Calculated properties

lead hafnate (R-3), (10-11)-oriented surface, 13.9 Å film / HISS / ionization potential (IP) 6.18 eV
Si3Ge2Sn (I-4m2), (100)-oriented surface, 4.0 Å film, hydrogen-capped / PBEsol / ionization potential (IP) 4.60 eV
SnGeO3 (P21/c), sheet, 2 layers / r2SCAN / ionization potential (IP) 6.10 eV
Rb2TeO2F4, (110) slab, about 10 Å thick ({10-10} on the underlying hexagonal axes), with Cs for the outermost Rb / TASK / ionization potential (IP) 5.57 eV
AsP5, neutral antisite P on the As sublattice in a sheet, 30-atom cell / PBEsol (remark: doubtful) / ionization potential (IP) 4.87 eV
MgV2Cl6 (C2/m), sheet, 2 layers / HSE12 (remark: not the ground state) / ionization potential (IP) 6.91 eV
BaCuSb (P63/mmc), (11-20) surface, 9.1 Å film / N12-SX / ionization potential (IP) 3.36 eV
SrCa5S6 (C2/m), (010) surface, 6.0 Å film / r²SCAN+D3(BJ)-ATM / ionization potential (IP) 4.21 eV
CuNiO2 (C2/m), (100)-oriented surface, 7.2 Å film / r2SCAN (remark: doubtful) / ionization potential (IP) 5.06 eV
Ag2SiAs2 (I-42d), (110)-oriented surface, 9.6 Å film / r²SCAN+D3(BJ)-ATM / ionization potential (IP) 5.21 eV
scheelite-type sodium perrhenate, (101)-oriented surface, 9.8 Å film / r2SCAN / ionization potential (IP) 7.44 eV
Pb5Se4Te (I4/mmm), (001) surface, 15.4 Å film / HSE06 / ionization potential (IP) 4.53 eV
SrBi2O6 (P-31m), (11-20)-oriented surface, 11.2 Å film / LDA / ionization potential (IP) 7.22 eV
MgCdS2 (R3m), (11-20) surface, 8.1 Å film / r²SCAN+D3(BJ)-ATM / ionization potential (IP) 6.41 eV
Cs3AuGe4 (Pmmn), (100)-oriented surface, 17.8 Å film / HISS / ionization potential (IP) 2.80 eV
InSnTe, sheet / HSE06 / ionization potential (IP) 5.10 eV
W2SeTe3 (P2/m), isolated sheet, 2 layers / r2SCAN / ionization potential (IP) 4.63 eV
Li2Ba2ZrS5 (C2/m), (010)-oriented surface, 8.0 Å film / optB88-vdW / ionization potential (IP) 5.10 eV
SnGe5S4Se8, sheet / LDA / ionization potential (IP) 5.94 eV
cesium tribromide (R-3m), (11-20)-oriented surface, 16.0 Å film / HISS+SOC / ionization potential (IP) 7.36 eV
Mg4VO5 (I4/m), (001)-oriented surface, 8.5 Å film / r²SCAN+D3(BJ)-ATM (remark: not the ground state) / ionization potential (IP) 1.84 eV
InNiO3 (Pnma), (001)-oriented surface, 7.6 Å film / HSE06 / ionization potential (IP) 6.97 eV
CaAl2Se4, (100) film, about 7 Å thick (on the ordered crystal's own axes), with S for the outermost Se / PBEsol+D3(BJ) / ionization potential (IP) 6.35 eV
Ca3CrN3 (Cmcm), (001)-oriented surface, 7.5 Å film / r²SCAN+rVV10 (remark: doubtful: the cells may be in different spin or electronic states, so their differences needn't come from the stated change) / ionization potential (IP) 3.22 eV